First-principles data

Within EAM (force field), FeNiPt2 (P-1) is found to have a volume per atom of 12.7 Å^3/atom. Within rVV10, C4H2N10O7 (Pc) (under an applied pressure of 1.5 GPa) (remark: doubtful) is found to have an electron effective mass of 5.34 m_e. Within WC, Ba2CaB2O6 (R-3m) is found to have a theoretical band gap of 4.20 eV. Ni3Ru4 (I4/mmm) was studied in PBEsol, where its volume per atom equals 12.2 Å^3/atom. H6Rb2Si (Fm-3m) was studied in PET-MAD-S 1.6 (machine-learned potential), where its lowest zone-center optical phonon frequency (negative if imaginary) equals 91.44 cm^-1. Within HSE06, CaZnGe2O6 (R-3) is found to have a formation energy per atom of -1.97 eV/atom. Within LDA, Ca2CsKP2 (P4mm) is found to have an electron effective mass of 0.28 m_e. Within HSE06, Hf6InPbZn4 (I4/mmm) (ε_biax = +3% in the (001) plane) is found to have a near-Fermi-level density of states (DOS, window half-width ≈ 0.4 eV) of 0.590 states/eV per atom and a ⟨σ_∥⟩ (tension positive) of 3.660 GPa. CF4 (Cmc2_1) was studied in HSE06+D3, where its lattice constant a equals 7.527 Å, its b-axis length equals 7.882 Å, its c lattice constant equals 4.645 Å, its calculated density equals 2.121 g cm⁻³, its mean NN distance equals 1.325 Å and its min. C–1NN distance equals 1.324 Å. Al2Se3 (Pna2_1) (under an applied pressure of 6 GPa) was studied in PBEsol (remark: doubtful), where its electron effective mass equals 0.37 m_e. Within MACE-MPA-0+D3(BJ) (machine-learned potential), CsKI2O6 (Pm) (+0.75% biaxial strain in the (001) plane) is found to have a volume per atom of 19.5 Å^3/atom. Within SevenNet-0 (machine-learned potential), PdSiTi (P4/nmm) is found to have a volume per atom of 15.4 Å^3/atom. Within PET-MAD-S 1.6 (machine-learned potential), Al2PtRu (Cmcm) is found to have an energy measured from that of the P4/mmm ordering with an unlike-pair fraction of 67% of 23.20 meV per atom. HgMnSSe (P3m1) was studied in PBEsol+SOC (remark: not the ground state), where its magnetic moment equals 1.24 μ_B/atom. GeO3Ti (P4mm) (under an applied pressure of 12 GPa) was studied in PBEsol (remark: doubtful), where its electron effective mass equals 0.90 m_e. AlGaS2Se (Cm) was studied in HSE06, where its theoretical band gap equals 2.08 eV.